Calculated properties

MGGAC gives the point defect Vac_Zr× (next to 4 N and 2 O) in Zr5N5O2 in C2/m (36-atom cell) (remark: doubtful: the average over energy may be far from the value at the Fermi level itself, and can even change the other way) a DOS within ~0.4 eV of EF of 0.142 states/eV per atom.
DFT (r2SCAN) gives Au2Cd2TiZr3 in P2_1/m a DOS within ~0.4 eV of EF of 0.630 states/eV per atom and an enthalpy of mixing ΔH_mix from the P21/m end members Ti2CdAu and Zr2CdAu of 7.004 meV per atom.
DFT (r2SCAN) gives the point defect Pt_Ga× (5-fold site) in Ga3Cu4PtY2 in P-4m2 (30-atom cell) a DOS within ~0.4 eV of EF of 0.487 states/eV per atom.
hybrid DFT (HSE06) predicts that Y2RhPd in I4/mmm has a DOS within ~0.4 eV of EF of 0.442 states/eV per atom.
DFT (PBEsol) gives the point defect Vac_Hf× in Ga5HfMg2 in P-1 (32-atom cell) a DOS within ~0.4 eV of EF of 0.374 states/eV per atom.
hybrid DFT (HSE06) gives InLa4Cl5 in C2/m a DOS within ~0.4 eV of EF of 0.376 states/eV per atom.
r2SCAN+rVV10 predicts that Ga substituting for Al in YAlGe in I4/mmm (1 in 10) has a DOS within ~0.4 eV of EF of 0.394 states/eV per atom.
PBEsol+SOC gives the point defect Si_Ge in Hf2Ge in I4/mcm (1 in 8) a DOS within ~0.4 eV of EF of 0.454 states/eV per atom.
r2SCAN+D3(BJ)-ATM gives Sb substituting for Se (site 4 of 4) in HfZr2TaSe8 in C2/m (1 in 16) a DOS within ~0.4 eV of EF of 0.342 states/eV per atom.
TM predicts that a neutral In-on-P antisite (site 1 of 3) in In6N2P3Sb in Pm (24-atom cell) has a DOS within ~0.4 eV of EF of 0.254 states/eV per atom.
DFT (PBEsol) predicts that a neutral Ge vacancy in TaRuGe in P-6m2 (36-atom cell) has a DOS within ~0.4 eV of EF of 0.600 states/eV per atom.
DFT (LDA) gives GaNiPdBa in R3m a DOS within ~0.4 eV of EF of 0.562 states/eV per atom.
DFT (LDA) predicts that the point defect Au_Pt in L12 SnPt3 (16.7% Au) has a DOS within ~0.4 eV of EF of 0.437 states/eV per atom.
BEEF-vdW predicts that AgYMg in P-62m has a DOS within ~0.4 eV of EF of 0.888 states/eV per atom.
hybrid DFT (HSE06) gives the point defect Vac_La× (site 3 of 3) in Ir3La7 in P6_3mc (40-atom cell) a DOS within ~0.4 eV of EF of 0.850 states/eV per atom.
N12 predicts that the point defect Se_i× in ordered PtSe1.4Te0.6 in Cm (45-atom cell) has a DOS within ~0.4 eV of EF of 0.331 states/eV per atom.
BEEF-vdW predicts that 1T-TiTe2 in P-3m1 has a DOS within ~0.4 eV of EF of 0.557 states/eV per atom.
DFT (PBEsol) predicts that the point defect Hf_Sr (11-fold site) in Bi2PtSr6 in P-62m (1 in 18) has a DOS within ~0.4 eV of EF of 0.670 states/eV per atom.
DFT (PBEsol) predicts that the point defect Vac_Au× in ordered Mg1.5Zn0.5Au in P4/mmm (24-atom cell) has a DOS within ~0.4 eV of EF of 0.294 states/eV per atom.
HSE03 gives WRuO5 in Pmma a DOS within ~0.4 eV of EF of 0.199 states/eV per atom.
DFT (LDA) gives the point defect Al_Si (site 2 of 2) in CaSi3 in I4/mmm (1 in 48) a DOS within ~0.4 eV of EF of 0.343 states/eV per atom.
hybrid DFT (HSE06) gives the point defect Vac_Nb× (site 3 of 3) in Nb5Te in Cmmm (24-atom cell) a DOS within ~0.4 eV of EF of 0.620 states/eV per atom.
DFT (PBEsol) predicts that h-Al2Ti has a DOS within ~0.4 eV of EF of 0.482 states/eV per atom.
DFT (PBEsol) predicts that the point defect Pd_Au (13-fold site) in Au4Ni3 in I4/mmm (1 in 20) has a DOS within ~0.4 eV of EF of 1.165 states/eV per atom, a DOS spin polarization near EF of -30.99 %, a total spin magnetic moment of the cell of 5.565 μB and a largest local magnetic moment (spin contribution) of 0.569 μB.